## Fr$_2$LiDyI$_6$ (Fm-3m)
r²SCAN+rVV10 shifted to the HSE06 gap results
threshold energy for direct absorption of 10 per micrometer: 4.44 eV
α at 589 nm (direct transitions only): 0.00 per μm
limiting efficiency of a 0.5-micrometre-thick solar cell based on the direct absorption spectrum: 0.0 %

## ScMnRu$_2$C (P4/mmm)
DFT (r2SCAN) results
worst-axis ρ$_{0λ}$: 19.9 ×10⁻¹⁶ Ω m²

## BaCuTeF (P4/nmm)
r²SCAN shifted to the HSE06 gap results
RI (long-wavelength limit): 2.46
ε$_∞$: 6.04
optical constant n at 589 nm: 2.66
Δn(λ → ∞): 0.179
589 nm birefringence: 0.273
threshold energy for direct absorption of 1 per micrometer: 2.65 eV

## PdAs$_3$ (Im-3)
DFT (r2SCAN) results
unscreened Drude ħω_p: 3.16 eV
position of the lowest plasmon resonance: 18.31 eV
solar energy absorption of an opaque layer: 46 %
T$_{vis}$ of a 10 nm film: 20 %
interband ε$_2$ averaged over 800–2500 nm: 26

## C$_{10}$H$_{19}$Cl$_2$N$_5$O$_2$ (P-1)
r²SCAN+rVV10 results
formation energy relative to the convex hull: 133 meV per atom
cohesive energy: 4.40 eV/atom
density: 1.51 g/cc

## NaCuPtO$_4$ (C2/m)
r²SCAN+U results
zz component of the Na electric-field-gradient tensor in its principal axis system: -0.37 ×10²¹ V/m²
quadrupole asymmetry parameter for sodium: 0.87
Na quadrupolar coupling constant C$_Q$ (absolute value): 0.921 MHz
highest Na NQR frequency: 0.515 MHz

## HgSnPo (P4/nmm)
r²SCAN+rVV10 results
mean Bader charge on mercury atoms: -0.06 e
mean Bader charge on tin atoms: 0.52 e
mean Bader charge on polonium atoms: -0.46 e

## CaZrTiIr2 (I-4m2)
DFT (r2SCAN) results
DOS(E$_F$) (with SOC): 0.69 per eV per atom
cohesive energy E$_c$ including the spin-orbit interaction: 5.77 eV/atom

## Rh4Ir3Zn (C2/m)
DFT (r2SCAN) results
density of states at the Fermi level: 0.73 per eV per atom

## Fe$_9$Co$_7$ (Pm-3m)
DFT (r2SCAN) results
volume: 11.4 Å³ per atom

## C$_{24}$H$_{20}$N$_2$O$_{12}$ (P-1)
r²SCAN+rVV10 results
elastic stiffness C45: -2.9 GPa
elastic stiffness C46: -5.2 GPa
elastic stiffness C56: 1.9 GPa

## SrCu$_2$ (C2/m)
DFT (r2SCAN) results
mean Bader charge on strontium atoms: 1.29 e
mean Bader charge on copper atoms: -0.64 e